Simulation summary

HSE06 gives B on Ge's site next to a vacancy of Ge in zinc-blende SiGe (space group F-43m) (an ordered alloy, net spin 0 μB at charge -1 and 1 μB at charge -2, in a metastable form at charge -1) (remark: the same atoms are lower as another defect; the spin is unsure; the pair isn't bound at some charges; other motions may carry the capture; such barriers missed their lab check, and real ones can be far lower) a Marcus activation energy for electron capture by the defect in charge state -1 of 0.10 eV and a Marcus activation energy for hole capture by the defect in charge state -2 of 0.32 eV.

DD-r2SCAN predicts that an Al atom occupying a Zr lattice site next to a W atom occupying a Hf lattice site in HfZrO4 (space group Pc) (alloy with ordered site occupancies, energetically preferred defect structure taken separately for each charge) (remark: the supercell may bias an open shell's anisotropy; not checked against measurements) has a biaxial strain coefficient of the formation energy ((001) plane, tensile strain positive) in charge state -1, Fermi energy at the valence-band maximum of 104 meV/% and a dE^f/dε under [100] uniaxial tension, charge state -1, E_F = E_V of 23 meV/%.

r2SCAN gives an isolated [100] wire in vacuum, 1.02 nm in diameter, of Nb3Al (space group Pm-3n) (24 atoms/cell, cell formula Al6Nb18, 300 K, I ∥ wire axis) (remark: not checked against measurements; magnetic here, unlike the bulk, perhaps spuriously) a ballistic Landauer conductance at μ − E_F = -0.2 eV of 3.26 G₀, a ballistic Landauer conductance at μ − E_F = -0.1 eV of 3.90 G₀, a ballistic Landauer conductance at μ − E_F = +0.1 eV of 2.61 G₀ and a ballistic Landauer conductance at μ − E_F = +0.2 eV of 3.55 G₀.

LDA on r2SCAN+rVV10 geometries predicts that a short-circuited W(110)/Hf0.5Zr0.5O2(001)/W(110) capacitor with a polar Pca2_1 film (8 cation planes thick, ordered alloy, bcc W strained to fit the film, single domain, polarization counted from cubic fluorite, with Si in place of all the outermost cations at its top interface, polarized toward the top interface) (remark: the same calculation in HSE06 missed its lab check) has an electron barrier Φ_e at the interface with positive bound polarization charge of 1.06 eV.

r2SCAN+rVV10 gives one Ne atom in a-MgSiO3 (at one cell's bottleneck, in a ring of 4 Mg, 1 Si and 5 O atoms, centred 2.02 Å from the nearest atom of the undisturbed glass, closest contact Ne to Mg 2.27 Å) (remark: a learned potential made the glass; bonds of the glass change; counted from a lower form of the glass) a hop distance over the barrier of 3.5 Å, a Δr_max of the glass atoms (initial to final state of the jump) of 1.0 Å, a barrier height of that single hop above the higher of its two minima, at coarser numerical settings of 0.09 eV and a diffusion barrier of that individual hop from its more stable site, with coarser settings of 1.14 eV.

DD-r2SCAN gives Se on Si's site next to interstitial Cl in diamond cubic Si (space group Fd-3m) (in its lowest form at each charge) a P_min (q = 0), lowest principal value of the elastic dipole tensor P_ij (P > 0 for expansion) of 4.2 eV, an intermediate eigenvalue of the elastic dipole tensor in charge state 0 (positive for lattice expansion) of 5.0 eV and a P_1 in the 0 charge state (elastic dipole principal values ordered P_1 ≥ P_2 ≥ P_3, positive for dilatation of the crystal) of 31.6 eV.

optB88-vdW//rev-vdW-DF2 gives the bond-breaking step CH3CH2OH* → CH3CHOH* + H* on fluorine-precovered rhodium (111), 9.9 F nm⁻² (slab cell with a surface area of 1.01 nm²) (remark: the same calculation in rev-vdW-DF2 missed its lab check on clean surfaces' barriers; it binds differently on the clean surface) a ΔE_a,app (covered − clean), with gas-phase reference states of -0.71 eV.

PBEsol ΔSCF on r2SCAN+rVV10 geometries gives a C atom (in C12H10Co2O6; bonded to O, C and 2 Co) of reacted dicobalt hexacarbonyl tert-butylacetylene (rearranged) on pristine AlN (10-10) facet (surface coverage 0.59 nm⁻²) (remark: not checked against measurements; other products may be lower; less sure, as electrons probably drifted into a level that the hole pulls down) a core-level C 1s binding-energy shift (relative to C bonded to O and Co in gaseous CCTBA, a mean over 6 such atoms) of -2.01 eV.

ωB97X-D3(BJ) gives the transition state of the gas-phase abstraction Rh(MeCp)(chd) + OH → Rh(cyclo[CH2CHCHCHCHCH])(MeCp) + H2O (doublet path; chd: 1,3-cyclohexadiene) an absolute frequency of the imaginary mode of 1674 cm^-1, a bond length d_Rh–O of the additional bond between the two reacting species of 2.10 Å, a Rh–O Mayer BO (additional inter-reactant bond) of 0.48, a net Hirshfeld charge on the first reactant moiety of 0.17 e and a summed atomic spin populations Σρ_spin of the reactant 1 fragment of 0.92.

LDA on rescaled PBEsol geometries predicts that the (40-43) surface of Co (space group P63/mmc) (unreconstructed, terrace ending in a close pair of planes, vicinal to (10-11), second lowest-energy edge termination in PBEsol, whose least coordinated atom is Co with 6 neighbours) (remark: not checked against measurements) has a surface energy per unit area of 3.30 J/m². In experiments on Co (Fm-3m), the mean surface energy is 2.282 J/m² (high temperature, near melting point).

HSE06 predicts that an Ag atom occupying a Zr lattice site in orthorhombic perovskite PbZrO3 (space group Pbam) has a lowest stable charge state of -3 e.

HSE06-D3(BJ)//r2SCAN+rVV10 predicts that the ligand transfer F* + Al(CH3)3 → CH3* + AlF(CH3)2, which hands CH3 to a top Hf atom (originally bonded to 6 F) on amorphous HfOF2 (1.39 nm² slab cell) (remark: r2SCAN+rVV10 missed its lab check on barriers; a higher saddle may lie on the way; one site of one small amorphous model; the barrier may be largely the molecule's release from another site) has an activation barrier relative to the adsorbed state of 0.60 eV, an energy of the transition state relative to the isolated reactants of -0.87 eV and a reverse activation energy from the adsorbed products of 0.88 eV.

BEEF-vdW on rescaled rev-vdW-DF2 geometries predicts that inward hopping of B at the Cu (100) facet (B areal density 1.7 nm⁻², from the energetically preferred site in the top 2.15 Å to that 2.15–4.3 Å below the surface) (remark: not checked against measurements; a host atom moved far off its site; metastable, as a structure with a displaced host atom lies lower; a whole plane shifted sideways, so it may depend on the slab's size) has an overall electronic energy barrier (w/o ZPVE) of 0.74 eV.

r2SCAN gives polar orthorhombic (Pca21) Hf0.5Zr0.5O2 with Zn on 3.12% of the cation sites and compensating vacancies on 1.56% of the O sites (clamped to the polar phase's (111) plane at +2% biaxial strain, in its own lowest orientation, one quasi-random Zr16Hf15ZnO63 cell) (remark: not checked against measurements) a theoretical band-gap energy (counting any defect levels) of 4.01 eV.

LAK on r2SCAN geometries predicts that a Zn atom (bonded to 4 O; 3.19 Å from the defect) at an O vacancy (charge +2; the missing O was bonded to 2 In and 1 Zn; nearest metals Zn at 2.3 Å, In at 2.3 Å, In at 2.5 Å, Zn at 3.0 Å and Zn at 3.1 Å) in amorphous In-Zn oxide (In:Zn = 5:1) (remark: such values missed their lab check; a learned potential made the glass) has a ⁶⁷Zn quadrupole coupling C_Q (eQV_zz/h) of 14.4 MHz.

r2SCAN+rVV10 gives the band of the Si-O stretch of OH bonded to Si (mixed with the motion of the slab's own bonds; bend of OH bonded to Si; the higher in wavenumber of 2 such; 5 modes per cell) at the reacting site after the step O-H* + HfCp2Cl2 → O-Hf(C5H5)2Cl* + HCl on (101) surface of α-cristobalite SiO2 with 4.9 Q³ silanols/nm² (1.6 nm² per periodic cell) (remark: such values missed their lab check in r2SCAN+rVV10; the product may have lower forms) an intensity-weighted harmonic frequency ΣI_iω_i/ΣI_i of 961 cm^-1 and a harmonic wavenumber with deuterium substituted for hydrogen of 936 cm^-1.

ωB97M-V//ωB97X-D3(BJ) gives the gas-phase dissociation ScCl2(OSiMe3)⁺ → ScCl2 + OSiMe3⁺ (rearranged) (remark: not checked against measurements; unsure, as CCSD(T) disagrees) a dissociation energy at 0 K of 2.35 eV.

r2SCAN predicts that a B atom occupying a Be lattice site next to interstitial H in wurtzite BeO (charge 0, Cs symmetry, local vibrational mode: the highest of 3, mainly a stretch of B-H) has an ω_harm of 3007 cm^-1, an ω_harm (defect H → D) of 2192 cm^-1 and a harmonic vibrational frequency with the defect's ¹¹B replaced by ¹⁰B of 3015 cm^-1.

PBEsol on rescaled r2SCAN geometries gives the pair of substitutional As on the Si site and off-centre substitutional N on the Ni site in NiSi (space group Pnma) (structure type: MnP, supercell size: 96 sites) (remark: not checked against measurements; may include binding to the vacancy beside N; the interaction reaches far, so further shells and periodic images may matter) an E_bind for the most energetically favourable geometry found (positive if bound) of 0.255 eV.

r2SCAN gives an O atom (bonded to 2 In and 1 Zn; 3.10 Å from the defect) at two interstitial H from a split H2 (charge 0; as one H on metal and a hydroxyl; the metals nearest to either H are Zn at 1.8 Å, In at 2.0 Å, Zn at 2.5 Å, In at 2.6 Å and In at 2.6 Å) in amorphous oxide of In and Zn in the atomic ratio 2:1 (remark: not checked against measurements; a learned potential made the glass; with the core hole its sign may differ) a ΔE_B(O 1s, initial state) with respect to the pristine-film O average of -0.33 eV and an initial-state O 1s core-level binding energy shift relative to the same atom in the defect-free structure of -0.15 eV.

rev-vdW-DF2 gives the band of the antisymmetric C-H stretch of CH2 bonded to C and Ru (2 modes per cell) at the reacting site after the step Ru(dmbd)(CO)3 → Ru(dmbd)(CO)2* + CO (dmbd = 2,3-dimethylbutadiene) on β-Si3N4(0001) functionalized with NH2 at 6.0/nm² and NH at 6.0/nm² (1.5 nm² per periodic cell) (remark: the product may have lower forms) a mean bond distance of the stretching bonds of 1.095 Å.

HSE06 ΔSCF on r2SCAN geometries gives an O atom (neighbours In at 2.05 Å (which has 4 O), In at 2.09 Å (5 O), In at 2.10 Å (6 O); 2.91 Å from the defect) at an O vacancy (charge 0; the missing O was bonded to 4 In; nearest metals In at 1.9 Å, In at 2.1 Å, In at 2.3 Å, In at 2.8 Å and In at 3.9 Å) in amorphous In2O3 (remark: not checked against measurements; a learned potential made the glass; the structure isn't a minimum in HSE06; it may ionize in a larger cell) an O 1s core-level binding energy shift relative to the O average in the defect-free film of -0.24 eV.

r2SCAN+rVV10//rev-vdW-DF2 gives the decomposition of surface-bound SiH3Cl to surface-bound SiH3 and Cl on Si-terminated IrSi(011) (b < a < c) bearing an Si precoverage of 7.6 per nm² (slab cell with a surface area of 1.57 nm²) (remark: the same calculation in rev-vdW-DF2 missed its lab check on clean surfaces' barriers; the surface itself rearranges) a transition-state energy relative to the separately adsorbed products of 1.73 eV.

r2SCAN+rVV10 gives the reaction La-O + NH3 → La-NH2 + H-O of one molecule with one La-O bond in a-La2Hf2O7 (at one 2.41 Å bond picked for a low transition state and for a low product, with the attacked La bonded to 6 O, and the leaving O to 1 Hf and 2 La at angles of 86° and 117° to the bond, with the molecule beside it, before it reacts) (remark: a learned potential made the glass; other bonds change too) a La–O distance for the scissile bond (attacked to departing atom) of 2.60 Å, a separation between the La under attack and the incoming molecule's N of 2.86 Å, a separation between the incoming molecule's N and the transferred H of 1.03 Å and a distance between the leaving-group oxygen and the transferring hydrogen of 1.88 Å.

r2SCAN gives an O atom (neighbours Ga at 1.84 Å (which has 4 O), Ga at 1.87 Å (4 O), Zn at 1.99 Å (3 O); 3.4 Å from the defect) at an O vacancy (charge +1; the missing O was bonded to 2 Ga and 2 Zn; nearest metals Zn at 1.8 Å, Zn at 1.8 Å, Ga at 2.1 Å, Ga at 2.4 Å and Ga at 3.5 Å) in amorphous oxide of Ga and Zn in the atomic ratio 2:1 (remark: a learned potential made the glass; this form is never the stable one in HSE06) an integrated s spin density within the atom's PAW sphere of 0.005 electrons and a p-projected spin density integrated over the atomic PAW sphere of 0.035 electrons.

RPBE//rev-vdW-DF2 predicts that the loss of one H atom from adsorbed CH3CH2C to the Si/Ti-terminated Ti5Si3(0001) surface, leaving CH3CHC* and H* (remark: not checked against measurements; the program warned about an electronic state) has a ΔE_rxn (species adsorbed separately) of -0.56 eV.

harmonic transition-state theory on optB88-vdW//rev-vdW-DF2 predicts that the reaction IrF* → Ir* + F* on Ir(111) precovered with 16.5 Si per nm² (1.03 nm² cell) (remark: the same calculation in rev-vdW-DF2 missed its lab check on clean surfaces' barriers; the surface itself rearranges; the layer rearranges into a lower form than its reference; the layer has a lower arrangement that the search missed; counts from the reactant's rearranged layer; the top may be too high, as its layer is in a higher form than the reactant's; the layer is metastable) has a decadic logarithm of the forward rate coefficient in s⁻¹ at 200 °C of 9.8, a decadic logarithm of the forward rate coefficient in s⁻¹ at 300 °C of 10.3 and a decadic logarithm of the forward rate coefficient in s⁻¹ at 400 °C of 10.6.

HSE06 gives interstitial W in alpha-Al2O3 (space group R-3c) (charge +2, spin 1, about S6 symmetry, nucleus: W with 6 O at 2.08 Å and 2 Al at 2.31 Å, part of the defect and with the most spin) (remark: transition-metal guests' couplings missed their lab check; the orbital term is left out, and may be large; the isotropic part lacks core polarization; in a test radical the isotropic part was over 25% off the all-electron value) a ¹⁸³W anisotropic HFCC (A∥ − A_iso)/2 of -10.0 MHz.

HSE06 ΔSCF on r2SCAN+rVV10 geometries predicts that a C atom (bonded to 2 H, O and C; one of 4 alike) of intact adsorbed Si(OEt)4 on bare monoclinic HfO2(001) (coverage 0.95 per nm²) (remark: not checked against measurements; the surface is metastable, as it has a lower form; partly dissociated, with a bond stretched by over 18%; at best metastable, as a reacted form is lower) has a C 1s XPS binding-energy shift from gaseous TEOS C bonded to 2 H, O and C of -0.03 eV.

HISS + transition-state theory with a kT/h prefactor predicts that oxygen vacancy near the interface of (0001)-oriented GaN with HfO2 (3.0 Å into the amorphous HfO2 from interface 1, the Ga face, (0001), of GaN against HfO2, total charge +1, reaction: H in the O vacancy → the vacancy + H on a nearby anion) (remark: one path at one site in one model; not checked against measurements) has a log10 k_f (k_f in s⁻¹, ZPE-corrected) at 125 °C of -27.5 and a log10 k_f (k_f in s⁻¹, ZPE-corrected) at 400 °C of -10.7.

r2SCAN+rVV10 gives the band of the antisymmetric Zr-O stretch of OH bonded to two Zr (2 modes per cell) at the reacting site after the step O-H* + HfCl4 → O-HfCl3* + HCl on hydroxylated m-ZrO2(001) (7.5 μ-OH per nm²) (1.1 nm² per periodic cell) (remark: the product may have lower forms) a mean bond distance of the stretching bonds of 2.117 Å and a longitudinal Cartesian force constant between the bonded atoms of 6.1 eV/Å².

PBEsol on HSE06 geometries predicts that Ge on Y's site next to a vacancy of O in cubic Y2O3 (space group Ia-3) (charge 0, spin 1/2, on the Y site with 6 O at a mean 2.28 Å, about C1 symmetry, nucleus: O with 1 Ge at 1.92 Å and 3 Y at 2.31 to 2.44 Å, 1.92 Å from the atom with the most spin) (remark: this charge is never the stable one) has an isotropic hyperfine interaction with the oxygen-17 nucleus of -12.4 MHz, an anisotropic ¹⁷O hyperfine coupling constant b (A∥ = a + 2b) of -6.80 MHz, a ¹⁷O quadrupole coupling constant of -2.91 MHz and a ∫(ρ↑ − ρ↓) dV over the atom's Voronoi cell of 0.043 electrons.